Calculated properties

* C at a subsurface interstitial site of Rh(110), 1.6 C atoms/nm², most stable site up to 2.15 Å deep: rev-vdW-DF2 signed vertical distance of C above the clean slab's top atoms -1.07 angstrom, C–Rh NN distance 1.94 angstrom, net Bader charge of C -0.48 e
* C in place of one Mo atom 0.7 Å below the Mo(111) surface, C relaxes off the site: rev-vdW-DF2 (remark: a host atom moved far off its site; metastable, as a structure with a displaced host atom lies lower) signed vertical distance of C above the clean slab's top atoms -1.06 angstrom, off-center displacement of C 0.92 angstrom, C–Mo NN distance 2.07 angstrom, net Bader charge of C -1.27 e, maximal displacement magnitude among host atoms 1.31 angstrom
* one C-for-Si substitution 1.9 Å deep in NbSi$_{2}$(10$\bar{1}$2) with Si termination, C relaxes off the site: rev-vdW-DF2 signed vertical distance of C above the clean slab's top atoms -0.72 angstrom, off-center displacement of C 1.20 angstrom, C–Si NN distance 1.93 angstrom, C–Nb NN distance 2.19 angstrom, net Bader charge of C -1.84 e, maximal displacement magnitude among host atoms 0.14 angstrom
* C_Al in Al$_{3}$Sc(111) (top surface layer, Al/Sc-terminated), C relaxes off the site: rev-vdW-DF2 (remark: run without spin, though it may be magnetic) signed vertical distance of C above the clean slab's top atoms -1.34 angstrom, off-center displacement of C 2.22 angstrom, C–Al NN distance 2.01 angstrom, C–Sc NN distance 2.10 angstrom, net Bader charge of C -2.63 e, maximal displacement magnitude among host atoms 0.21 angstrom
* subsurface interstitial C under the Nb(110) surface, 1.6 C atoms/nm², most stable site up to 2.15 Å deep: rev-vdW-DF2 signed vertical distance of C above the clean slab's top atoms -0.94 angstrom, C–Nb NN distance 2.03 angstrom, net Bader charge of C -1.68 e
* one C-for-Al substitution 2.8 Å deep in RuAl(100) with Al termination, C relaxes off the site: rev-vdW-DF2 signed vertical distance of C above the clean slab's top atoms -3.94 angstrom, off-center displacement of C 1.13 angstrom, C–Ru NN distance 2.03 angstrom, C–Al NN distance 2.08 angstrom, net Bader charge of C -0.88 e, maximal displacement magnitude among host atoms 0.23 angstrom
* C in place of one Si atom 5.4 Å below the Si-terminated C49-TiSi2(021) surface, axes a < c < b: rev-vdW-DF2 (remark: the real surface would probably be partly covered by its own adatoms) signed vertical distance of C above the clean slab's top atoms -5.32 angstrom, off-center displacement of C 0.42 angstrom, C–Si NN distance 2.00 angstrom, net Bader charge of C -1.92 e, maximal displacement magnitude among host atoms 0.22 angstrom
* the transition state for diffusion of C into the Ir(111) surface, 1.7 C atoms/nm², between its most stable site up to 2.15 Å deep and that 2.15 to 4.3 Å deep: rev-vdW-DF2 signed vertical distance of C above the clean slab's top atoms -2.31 angstrom, C–Ir NN distance 1.84 angstrom, net Bader charge of C -0.41 e
* single C-for-Ni substitution 0.5 Å under the mixed Ni–Si termination of NiSi(111), axes b < a < c, C relaxes off the site: rev-vdW-DF2 signed vertical distance of C above the clean slab's top atoms 0.33 angstrom, off-center displacement of C 1.49 angstrom, C–Si NN distance 1.80 angstrom, net Bader charge of C -2.28 e, maximal displacement magnitude among host atoms 0.86 angstrom
* TS for C penetration into the Al/Rh-terminated RhAl(110) surface, 1.3 C atoms/nm², between its most stable site on the surface and that up to 2.15 Å deep: rev-vdW-DF2 signed vertical distance of C above the clean slab's top atoms -0.12 angstrom, C–Rh NN distance 1.94 angstrom, C–Al NN distance 1.94 angstrom, net Bader charge of C -1.04 e
* C at a subsurface interstitial site of Ru(10$\bar{1}$0), 1.4 C atoms/nm², most stable site up to 2.15 Å deep: rev-vdW-DF2 signed vertical distance of C above the clean slab's top atoms -0.71 angstrom, C–Ru NN distance 1.86 angstrom, net Bader charge of C -0.65 e
* one carbon atom incorporated on the cobalt sublattice of CoSi$_{2}$ at 3.8 Å below the silicon-terminated (111) face: rev-vdW-DF2 signed vertical distance of C above the clean slab's top atoms -3.57 angstrom, off-center displacement of C 0.60 angstrom, C–Si NN distance 1.98 angstrom, net Bader charge of C -2.18 e, maximal displacement magnitude among host atoms 0.26 angstrom
* substitutional C on the Ta site 0.9 Å below the N-terminated ε-TaN(10$\bar{1}$1) surface, C relaxes off the site: rev-vdW-DF2 (remark: a host atom moved far off its site) signed vertical distance of C above the clean slab's top atoms -0.70 angstrom, off-center displacement of C 1.31 angstrom, C–N NN distance 1.36 angstrom, net Bader charge of C -0.39 e, maximal displacement magnitude among host atoms 1.44 angstrom
* C in place of one Co atom in the top plane of the ferromagnetic Co(0001) surface, C relaxes off the site: rev-vdW-DF2 signed vertical distance of C above the clean slab's top atoms -0.62 angstrom, off-center displacement of C 1.27 angstrom, C–Co NN distance 1.84 angstrom, net Bader charge of C -0.75 e, change in the slab's magnetic moment -3.5 μB, maximal displacement magnitude among host atoms 0.12 angstrom
* one C-for-Si substitution 1.5 Å deep in IrSi(011) with Si termination, axes b < a < c: rev-vdW-DF2 signed vertical distance of C above the clean slab's top atoms -1.60 angstrom, off-center displacement of C 0.68 angstrom, C–Ir NN distance 1.98 angstrom, net Bader charge of C -0.46 e, maximal displacement magnitude among host atoms 0.89 angstrom
* TS for C penetration into the Co/Si-terminated CoSi(100) surface, 1.3 C atoms/nm², between its most stable site up to 2.15 Å deep and that 2.15 to 4.3 Å deep: rev-vdW-DF2 signed vertical distance of C above the clean slab's top atoms -3.74 angstrom, C–Si NN distance 1.85 angstrom, C–Co NN distance 1.98 angstrom, net Bader charge of C -1.97 e